First-principles data

reaction Ru(acac)* + O* → Ru* + CH3C(O)2CHC(CH3)O* on Ru(10-15), acac: acetylacetonate by rev-vdW-DF2 (remark: this method puts whole depositions too far uphill) → energy change of the surface reaction, each species adsorbed on its own 0.81 eV
surface reaction AlCl2F* → AlCl2* + F* on the Al-terminated γ-TiAl(110) surface by r²SCAN+rVV10//rev-vdW-DF2 (remark: this method puts whole depositions too far uphill; the slab's lower magnetic state isn't used) → energy change of the surface reaction, each species adsorbed on its own 0.49 eV
decomposition of chemisorbed or physisorbed CHCCH to surface-bound CHCC and H on Co/Si-terminated CoSi2(110) by r²SCAN+rVV10//rev-vdW-DF2 (remark: not checked against measurements) → energy change of the surface reaction, each species adsorbed on its own -0.10 eV
the reaction SiHCl3* → SiHCl2* + Cl* on Si-terminated IrSi(011) (axes b < a < c) by rev-vdW-DF2 (remark: not checked against measurements) → energy change of the surface reaction, each species adsorbed on its own -1.78 eV